crystal  space group  theory  result  experiment
As3 Ga1 In2  #156  PET-OMat-S (machine-learned potential)  Hill-averaged shear modulus G_H 27.24 GPa; Young's modulus (Voigt–Reuss–Hill average) 69.45 GPa; second-order elastic constant C11 91.60 GPa; second-order elastic constant C12 33.89 GPa; second-order elastic constant C13 27.62 GPa; second-order elastic constant C33 101.5 GPa  -
6H-PbI2  P3m1  HSE03  theoretical band gap E_g 2.77 eV  PbI2 (hexagonal, P-3m1): band gap 2.32 eV (298 K)